| Crystal | Space group | System | Theory | Remark | Result |
|---|---|---|---|---|---|
| trigonal SnSiC | P-3m1 | - | PET-OMat-S (machine-learned potential) | without LO-TO splitting | highest optical phonon frequency at Γ 798 cm-1 |
| CaCu2SiSe4 | I-42m | on the lattice of CaCu2SiS4 | r2SCAN meta-GGA | - | lowest q = 0 optical phonon frequency ν_opt (minus sign if imaginary) -52.86 cm-1 |
| hexagonal Ti4Zn3 | P6/mmm | - | r²SCAN+D3(BJ) | - | formation enthalpy -0.21 eV/atom |
| tetragonal SrAgSCl | P4/nmm | - | GGA-PBEsol | without LO-TO splitting | highest optical phonon frequency at Γ 269 cm-1 |
| monoclinic InScAlN3 | C2/m | - | GGA-PBEsol | - | isotropic shear modulus μ (Hill approximation) 130.2 GPa; Young's modulus E in the Hill approximation 323.3 GPa; max. Γ phonon freq. (computed cell) 653.5 cm-1; Voigt-Reuss-Hill Poisson ratio ν_VRH 0.241; aggregate compressional wave velocity V_P 8.037 km s⁻¹; transverse elastic wave velocity in the polycrystal 4.692 km s⁻¹ |
| TiTa4 | R-3m | -2.4% biaxial strain in the (0001) plane | PET-OMAD-S (machine-learned potential) | without LO-TO splitting | highest optical phonon frequency at Γ 207 cm-1 |
| CsCN | Pmmn | - | HSE06 hybrid DFT | - | max. Γ phonon freq. (computed cell) 2172 cm-1 |
| orthorhombic La4NiAl3 | Pmm2 | - | WC | - | electronic density of states near the Fermi level (within about 0.2 eV) 1.085 states/eV per atom |
| rhombohedral Mg5SSeTe3 | R3m | uniaxial strain ε = -1.6% along [0001] | RS-DDH+SOC | - | calculated energy band gap 2.79 eV |
| WCuAl4 | I4/mmm | - | r2SCAN meta-GGA | - | resistivity ρ at 300 K 10.1 uOhm cm |
| tetragonal Mo3HfCN3 | P4mm | fixed Ti3HfCN3 cell | HSE06 hybrid DFT | - | electronic density of states near the Fermi level (within about 0.2 eV) 0.456 states/eV per atom |
| GaAlN2 | P4/nmm | - | MACE-MPA-0 (machine-learned potential) | - | volume per atom 9.0 Å³/atom |
| tetragonal Hf3TaC2N2 | P4/mmm | - | MS0 | - | electronic density of states near the Fermi level (within about 0.2 eV) 0.273 states/eV per atom |
| rhombohedral CdZn4Te5 | R3m | - | Stillinger-Weber (force field) | - | elastic constant C44 17.42 GPa; Voigt-Reuss-Hill Poisson ratio ν_VRH 0.321; aggregate compressional wave velocity V_P 3.683 km s⁻¹; transverse elastic wave velocity in the polycrystal 1.891 km s⁻¹; Debye temperature from elastic constants 204.2 K |
| orthorhombic RbLiBr2 | Immm | under 1.5 GPa pressure | r²SCAN+D3(BJ)-ATM | - | calculated direct gap E_g,dir 5.042 eV |
| rhombohedral Ge3Sb2Se2Te4 | R3m | - | LDA+SOC | - | calculated energy band gap 0.00 eV |
| tetragonal YZrTaO6 | P42nm | - | r2SCAN meta-GGA | - | volume per atom 13.0 Å³/atom |
| AgBiW2O8 | P-1 | - | HSEsol | - | transverse elastic wave velocity in the polycrystal 2.254 km s⁻¹; Debye temperature from elastic constants 316.5 K |
| triclinic BaPb3Ga4O10 | P1 | - | GGA-PBEsol | - | formation enthalpy -1.71 eV/atom |
| rhombohedral Cu2Ni3Sn2 | R-3m | - | GGA-PBEsol | - | volume per atom 13.6 Å³/atom |
| cubic YAg4Ga | F-43m | - | DFT-LDA | doubtful: it includes the strain energy of another functional's geometry | formation enthalpy -0.18 eV/atom |
| BaPtTe | P-6m2 | - | DFT-LDA | - | electronic density of states near the Fermi level (within about 0.2 eV) 0.098 states/eV per atom |
| orthorhombic Sr2YScAg4Zn2 | C222 | - | PET-OMat-S (machine-learned potential) | without LO-TO splitting | highest optical phonon frequency at Γ 188 cm-1 |
| tetragonal CaZn4Se5 | I-4m2 | - | GGA-PBEsol | - | lowest q = 0 optical phonon frequency ν_opt (minus sign if imaginary) 20.19 cm-1; direction-averaged optical dielectric constant 6.720; long-wavelength index of refraction (isotropic average) 2.592 |